Simulation summary

compound; space group; case; functional; remark; formation energy [eV/atom]
CuTi2Te4; C2/m; -; N12; -; -0.6
rhombohedral B7Bi3As2Sb2; R3m; -; WC; doubtful: it includes the strain energy of another functional's geometry; 0.5
orthorhombic Zr3Pd2Si3; Cmcm; -; PET-OMat-S (machine-learned potential); -; -1.0
La2Si2O7; P21; -; r2SCAN meta-GGA; -; -3.3
orthorhombic TaCrIrNi; Pmmm; -; HSE06 hybrid DFT; doubtful: it includes the strain energy of another functional's geometry; -0.2
YSb2; P4/nmm; -; DFT (PBEsol); -; -0.7
tetragonal Au6InSb; I4/mmm; -; DFT (PBEsol); -; 0.0
trigonal TaNb2SiC4; P3m1; P3m1 order with 10% unlike pairs; DFT (PBEsol); -; 0.1